Computed values

Crystal & Symmetry & System & Theory & Result \\
\hline
copper zinc tin sulphide & P-42c & T = 300 K & DFT-r2SCAN & intragrain lattice thermal conductivity along a for a grain size of 100 nm 3.7 W/m-K; lattice contribution to the thermal conductivity along b within one grain of size 100 nm 3.7 W/m-K; phonon thermal conductivity in the c direction inside one 100 nm grain 3.8 W/m-K \\
CsCuZrSe3 & Cmcm & hole transport & HSE06 + spin-orbit coupling & S at carrier concentration 1e+18 cm⁻³ and T = 300 K 440 uV/K; S at carrier concentration 1e+19 cm⁻³ and T = 300 K 249 uV/K; S at carrier concentration 1e+20 cm⁻³ and T = 300 K 91 uV/K; S at carrier concentration 1e+21 cm⁻³ and T = 300 K 27 uV/K \\
BaCrTeO6 & C2 & - & DFT-r2SCAN & phonon free energy at 50 K 69 meV/atom; phonon free energy at 100 K 67 meV/atom; phonon free energy at 200 K 57 meV/atom; phonon free energy at 298 K 40 meV/atom; phonon free energy at 600 K -48 meV/atom; phonon free energy at 1000 K -219 meV/atom \\
YAl2Ge2 & P-3m1 & - & DFT-r2SCAN & plasma energy ħω_p along a 5.7 eV; ω_p (E ∥ c) 1.8 eV \\